Computed values

Formula  Space group  Method  Result
tetragonal CuBi2O4  P4/ncc, no. 130  DFT-r2SCAN  Cu NQCC (absolute value) 14.5 MHz; frequency of the uppermost Cu NQR line 7.24 MHz; electric field gradient Vzz at O -5.18 ×10²¹ V/m²; EFG asymmetry parameter η at the O site 0.45; O NQCC (absolute value) 3.21 MHz; frequency of the uppermost O NQR line 0.927 MHz
CaIrO3-type MgNaF3  -  DFT-r2SCAN  Mg NQCC (absolute value) 3.82 MHz; frequency of the uppermost Mg NQR line 1.11 MHz
LaMn2PN  Cmcm  DFT-r2SCAN  Mn NQCC (absolute value) 40.9 MHz; frequency of the uppermost Mn NQR line 12.3 MHz; electric field gradient Vzz at P 2.56 ×10²¹ V/m²; EFG asymmetry parameter η at the P site 0.16; electric field gradient Vzz at N 0.57 ×10²¹ V/m²; EFG asymmetry parameter η at the N site 0.96
orthorhombic RuTiP  Pnma, no. 62  DFT-r2SCAN  Ru NQCC (absolute value) 36.8 MHz; frequency of the uppermost Ru NQR line 11.0 MHz; electric field gradient Vzz at P 1.12 ×10²¹ V/m²; EFG asymmetry parameter η at the P site 0.22
Mn2NiPd6  Fmmm  DFT-r2SCAN  Ni NQCC (absolute value) 28.7 MHz; frequency of the uppermost Ni NQR line 14.4 MHz
La(BF4)3  P63/m  DFT-r2SCAN  B NQCC (absolute value) 0.963 MHz; frequency of the uppermost B NQR line 0.481 MHz
CaNi2CuGa4  R-3m  DFT-r2SCAN  Ni NQCC (absolute value) 3.48 MHz; frequency of the uppermost Ni NQR line 1.74 MHz; electric field gradient Vzz at Cu -0.90 ×10²¹ V/m²; EFG asymmetry parameter η at the Cu site 0.00; Cu NQCC (absolute value) 4.80 MHz; frequency of the uppermost Cu NQR line 2.40 MHz
double perovskite NbInCa2O6  -  DFT-r2SCAN  In NQCC (absolute value) 37.4 MHz; frequency of the uppermost In NQR line 5.77 MHz; electric field gradient Vzz at Nb -1.65 ×10²¹ V/m²; EFG asymmetry parameter η at the Nb site 0.94; Nb NQCC (absolute value) 12.8 MHz; frequency of the uppermost Nb NQR line 1.97 MHz